DFT results

With hybrid DFT (HSE06), we obtain for the vacancy-hydrogen pair (V(O)–H(i)) in cubic In2O3 (N↑ − N↓ equivalent to 1 μB at q = +2 and 0 μB at q = +1, higher-lying local minimum at q = +1) (remark: one charge is never the lowest (negative U); the pair isn't bound at some charges; the host also self-traps holes; such barriers missed their lab check, and real ones can be far lower) a classical activation energy for hole capture at charge +1, from the CC diagram of 0.93 eV.